We ran LDA on VWSe2Te2 (P3m1) and found that its near-Fermi-level density of states (DOS, window half-width ≈ 0.2 eV) is 0.334 states/eV per atom, its spin polarization near E_F is -31.23 % and its maximum site-projected spin moment is 0.830 Bohr magnetons. We ran r²SCAN on ScCl (R-3m) and found that its near-Fermi-level density of states (DOS, window half-width ≈ 0.2 eV) is 1.623 states/eV per atom and its mean Fermi velocity ⟨v_F⟩ is 1.114 10⁵ m/s. When orthorhombic Al6Mo2Nb (No. 21) is calculated with r²SCAN, the near-Fermi-level density of states (DOS, window half-width ≈ 0.2 eV) is 0.772 states/eV per atom. When tetragonal SnPb (No. 119) (under 2 GPa pressure) is calculated with r²SCAN, the near-Fermi-level density of states (DOS, window half-width ≈ 0.2 eV) is 0.504 states/eV per atom and the mean Fermi velocity ⟨v_F⟩ is 12.68 10⁵ m/s. When LaMnO3 (Pm-3m) (at 2 GPa) is calculated with LDA+U, the near-Fermi-level density of states (DOS, window half-width ≈ 0.2 eV) is 0.098 states/eV per atom, the spin polarization near E_F is 100 % and the maximum site-projected spin moment is 3.792 Bohr magnetons. As measured, LaMnO3 (orthorhombic, Pnma) at ambient pressure has an ordered moment of 3.7 μB (for Mn, 4.2 K). We ran PBEsol on a 2D sheet of ReMoSe4 (using the MoReS4 cell parameters) and found that its near-Fermi-level density of states (DOS, window half-width ≈ 0.2 eV) is 0.374 states/eV per atom. When cubic platinum (Pt) (No. 225) is calculated with r²SCAN, the near-Fermi-level density of states (DOS, window half-width ≈ 0.2 eV) is 1.773 states/eV per atom, the mean Fermi velocity ⟨v_F⟩ is 4.275 10⁵ m/s, the Hill shear modulus is 52.81 GPa, the E_VRH is 148.6 GPa, the elastic stiffness constant C11 is 319.2 GPa and the elastic stiffness constant C12 is 237.9 GPa. Measurements on Pt (Fm-3m) find a shear modulus of 59.7 GPa, a Young's modulus of 173 GPa (fcc), a C11 of 347 GPa (cubic, single crystal, 298 K) and a C12 of 251 GPa (fcc). When monoclinic Cu2AgNi (No. 11) (ε_biax = -3% in the (010) plane, all other strains zero) is calculated with LDA+SOC, the near-Fermi-level density of states (DOS, window half-width ≈ 0.2 eV) is 0.458 states/eV per atom. When tetragonal AlHgSc6C2 (No. 123) is calculated with LDA (VWN), the near-Fermi-level density of states (DOS, window half-width ≈ 0.2 eV) is 0.768 states/eV per atom. When orthorhombic Ni2Co4MoTa (No. 38) (-0.8% (010) biaxial strain) is calculated with LDA, the near-Fermi-level density of states (DOS, window half-width ≈ 0.2 eV) is 0.855 states/eV per atom, the spin polarization near E_F is -20.25 %, the maximum site-projected spin moment is 0.138 Bohr magnetons, the energy difference ΔE with respect to the unstrained lattice is 2.424 meV per atom and the mean in-plane stress (negative in compression) is -4.251 GPa. When cubic lanthanum monoxide (LaO) (No. 225) (using the CeO cell parameters) is calculated with PBEsol (remark: doubtful), the near-Fermi-level density of states (DOS, window half-width ≈ 0.2 eV) is 0.426 states/eV per atom. We ran PBE on tetragonal Al2CoRh (No. 123) (+1.5% strain applied along the [100] axis) and found that its near-Fermi-level density of states (DOS, window half-width ≈ 0.2 eV) is 0.394 states/eV per atom, its mean Fermi velocity ⟨v_F⟩ is 3.670 10⁵ m/s, its energy difference ΔE with respect to the unstrained lattice is 2.318 meV per atom and its σ (uniaxial, tension positive) is 3.999 GPa. We ran optB88-vdW on rhombohedral TaHfC2 (No. 166) and found that its near-Fermi-level density of states (DOS, window half-width ≈ 0.2 eV) is 0.281 states/eV per atom and its mean Fermi velocity ⟨v_F⟩ is 7.388 10⁵ m/s. When rhombohedral PbSn2Si (No. 160) is calculated with LAK, the near-Fermi-level density of states (DOS, window half-width ≈ 0.2 eV) is 0.102 states/eV per atom. We ran LDA on monoclinic ZrTa2CN2 (No. 6) (using the Ta2NbCN2 cell parameters) and found that its near-Fermi-level density of states (DOS, window half-width ≈ 0.2 eV) is 0.434 states/eV per atom. When TaNbN2 (P-6m2) (+3.6% biaxial strain in the (10-10) plane, other dimensions held) is calculated with PBEsol+SOC, the near-Fermi-level density of states (DOS, window half-width ≈ 0.2 eV) is 0.203 states/eV per atom and the mean Fermi velocity ⟨v_F⟩ is 3.855 10⁵ m/s. When orthorhombic NiPdSi2 (No. 26) (+3% (100) biaxial strain) is calculated with PBEsol, the near-Fermi-level density of states (DOS, window half-width ≈ 0.2 eV) is 0.299 states/eV per atom, the energy difference ΔE with respect to the unstrained lattice is 7.737 meV per atom and the mean in-plane stress (negative in compression) is 2.579 GPa. We ran PBE+D3(BJ) on trigonal titanium disulfide (TiS2) (No. 164) (-1.5% (0001) biaxial strain) and found that its near-Fermi-level density of states (DOS, window half-width ≈ 0.2 eV) is 0.205 states/eV per atom, its mean Fermi velocity ⟨v_F⟩ is 3.735 10⁵ m/s, its energy difference ΔE with respect to the unstrained lattice is 4.951 meV per atom and its mean in-plane stress (negative in compression) is -2.704 GPa. When monoclinic W3Ta2 (No. 12) is calculated with PW91, the near-Fermi-level density of states (DOS, window half-width ≈ 0.2 eV) is 0.500 states/eV per atom. We ran PBEsol on rutile tungsten dioxide (No. 136) and found that its near-Fermi-level density of states (DOS, window half-width ≈ 0.2 eV) is 0.318 states/eV per atom. We ran r²SCAN on hexagonal VHI (No. 194) and found that its near-Fermi-level density of states (DOS, window half-width ≈ 0.2 eV) is 0.802 states/eV per atom, its spin polarization near E_F is 100 % and its maximum site-projected spin moment is 2.611 Bohr magnetons. We ran PBE on L12 NiAu3 (Pm-3m) (remark: doubtful) and found that its near-Fermi-level density of states (DOS, window half-width ≈ 0.2 eV) is 0.639 states/eV per atom and its mean Fermi velocity ⟨v_F⟩ is 4.984 10⁵ m/s. We ran PBEsol on hexagonal Cu2Ba2PSb (No. 187) (+1% (0001) biaxial strain) and found that its near-Fermi-level density of states (DOS, window half-width ≈ 0.2 eV) is 0.198 states/eV per atom, its energy difference ΔE with respect to the unstrained lattice is 1.771 meV per atom and its mean in-plane stress (negative in compression) is 1.046 GPa. When tetragonal AgCuRu (No. 107) (+1% (110) biaxial strain) is calculated with WC, the near-Fermi-level density of states (DOS, window half-width ≈ 0.2 eV) is 0.884 states/eV per atom and the mean Fermi velocity ⟨v_F⟩ is 3.954 10⁵ m/s. We ran LDA on CaCdSn2 (P4/mmm) and found that its near-Fermi-level density of states (DOS, window half-width ≈ 0.2 eV) is 0.413 states/eV per atom. We ran PBEsol on a sheet of YCI (+4.5% uniaxial strain in its plane, at right angles to a shortest lattice vector) and found that its near-Fermi-level density of states (DOS, window half-width ≈ 0.2 eV) is 0.306 states/eV per atom. When a 2D sheet of ReMoS4 is calculated with r²SCAN, the near-Fermi-level density of states (DOS, window half-width ≈ 0.2 eV) is 0.527 states/eV per atom. We ran LDA on tetragonal ZrTi2SrO6 (No. 123) and found that its near-Fermi-level density of states (DOS, window half-width ≈ 0.2 eV) is 0.477 states/eV per atom. When cubic GaMg3N (No. 221) is calculated with PBEsol, the near-Fermi-level density of states (DOS, window half-width ≈ 0.2 eV) is 0.295 states/eV per atom, the Hill shear modulus is 55.19 GPa, the E_VRH is 133.6 GPa, the elastic stiffness constant C11 is 134.1 GPa, the elastic stiffness constant C12 is 48.43 GPa and the elastic stiffness constant C44 is 65.40 GPa. When monoclinic WTa2CN2 (No. 6) is calculated with r²SCAN (remark: doubtful), the near-Fermi-level density of states (DOS, window half-width ≈ 0.2 eV) is 0.128 states/eV per atom. We ran LDA on Pd3Ag3Ge2 (R-3m) (at 4 GPa) and found that its near-Fermi-level density of states (DOS, window half-width ≈ 0.2 eV) is 0.437 states/eV per atom. We ran r²SCAN on rhombohedral WHfCSi (No. 160) (+1.6% (0001) biaxial strain) and found that its near-Fermi-level density of states (DOS, window half-width ≈ 0.2 eV) is 0.172 states/eV per atom, its mean Fermi velocity ⟨v_F⟩ is 3.458 10⁵ m/s, its energy difference ΔE with respect to the unstrained lattice is 5.871 meV per atom and its mean in-plane stress (negative in compression) is 4.461 GPa.